Simulation summary

Ti4N2O5 (I4cm) / WC (remark: doubtful: it includes the strain energy of another functional's geometry) / formation energy from the elements -2.7 eV per atom
tetragonal BaYSe2Cl (#123) / DFT-r2SCAN / formation energy from the elements -2.3 eV per atom
orthorhombic NbPt6Zn intermetallic (#65) / DFT-PBEsol / formation energy from the elements -0.6 eV per atom
monoclinic hafnium tin selenide (HfSn2Se6) (#12) / vdW-DF (remark: doubtful: it includes the strain energy of another functional's geometry) / formation energy from the elements -0.6 eV per atom
RuGaO4 (P21/c) / DFT-PBEsol (remark: doubtful) / formation energy from the elements -1.4 eV per atom
rhombohedral zinc selenide (#166) / rMS-RPBEl (remark: doubtful: it includes the strain energy of another functional's geometry) / formation energy from the elements -0.5 eV per atom; vs measured: ZnSe (F-43m): formation enthalpy = -163.2 kJ/mol (298 K)
monoclinic SnPb5S3Te3 (#8) / DFT-r2SCAN (remark: doubtful: it includes the strain energy of another functional's geometry) / formation energy from the elements -0.5 eV per atom
triclinic vanadium molybdenum boride (VMo3B4) (#2) / DFT-HSE06 (remark: doubtful: it includes the strain energy of another functional's geometry) / formation energy from the elements -0.6 eV per atom
cubic strontium ruthenium aluminum selenide (Sr2RuAlSe6) (#225) / DFT-r2SCAN / formation energy from the elements -0.9 eV per atom
cubic indium gold antimonide (InAuSb) (#216) / MS2 / formation energy from the elements -0.1 eV per atom
rhombohedral barium palladium oxide (Ba3PdO4) (#167) / DFT-PBEsol / formation energy from the elements -2.0 eV per atom
cubic CuBSi4N4 (#215) / SCAN (remark: doubtful: it includes the strain energy of another functional's geometry) / formation energy from the elements 1.2 eV per atom
monoclinic calcium silver bismuth sulfide (Ca2AgBiS4) (#10) / AM05 / formation energy from the elements -1.2 eV per atom
monoclinic TaW3S4Te4 (#6) / optPBE-vdW (remark: doubtful: it includes the strain energy of another functional's geometry) / formation energy from the elements -0.5 eV per atom
monoclinic C5H5BrIN (#11) / DFT (LDA) (remark: doubtful: it includes the strain energy of another functional's geometry) / formation energy from the elements -0.2 eV per atom
triclinic CaEuMg4Cu4 intermetallic (#2) / PET-OMat-S (machine-learned potential) / formation energy from the elements -0.1 eV per atom
hexagonal Lu2CN2O2 (#194) / DFT-HSE06 (remark: doubtful: it includes the strain energy of another functional's geometry) / formation energy from the elements -2.3 eV per atom
Cs2SrSnGeS4 (Cm) / DFT-PBEsol / formation energy from the elements -1.1 eV per atom
cubic Au2Sn3Pb intermetallic (#224) / PET-OMat-S (machine-learned potential) / formation energy from the elements -0.1 eV per atom
tetragonal MnFePtNi9 intermetallic (#99) / WC (remark: doubtful: it includes the strain energy of another functional's geometry) / formation energy from the elements -0.1 eV per atom
thortveitite (Sc2Si2O7) (C2/m) / DFT-PBEsol / formation energy from the elements -3.3 eV per atom
TiCoIrAg (P4222) / DFT-r2SCAN (remark: doubtful) / formation energy from the elements -0.1 eV per atom
tetragonal magnesium gallium telluride (MgGa2Te4) (#111) / DFT (LDA) (remark: doubtful: it includes the strain energy of another functional's geometry) / formation energy from the elements -0.4 eV per atom
Y3Ni2Au3 (P-62m) / DFT-PBEsol / formation energy from the elements -0.7 eV per atom
monoclinic As4Te3S3 (#8) / PET-OMAD-S+D3(BJ) (machine-learned potential) / formation energy from the elements -0.1 eV per atom
tetragonal AgZn5 intermetallic (#140) / DFT-HSE06 / formation energy from the elements 0.1 eV per atom
In3AlN2As2 (P3m1) / DFT-HSE06 / formation energy from the elements 0.0 eV per atom
orthorhombic vanadium tungsten boride (VWB4) (#47) / DFT-HSE06 / formation energy from the elements -0.4 eV per atom
hexagonal zirconium copper telluride (Zr6CuTe2) (#189) / SG4 / formation energy from the elements -0.6 eV per atom
Ir4Cu3Al (I4/mmm) / DFT-r2SCAN / formation energy from the elements -0.1 eV per atom
CoSnBiSb (Pm) / DFT (LDA) (remark: doubtful: it includes the strain energy of another functional's geometry) / formation energy from the elements 0.5 eV per atom
rhombohedral yttrium titanium nitride (Y5Ti3N8) (#166) / SevenNet-0 (machine-learned potential) / formation energy from the elements -1.6 eV per atom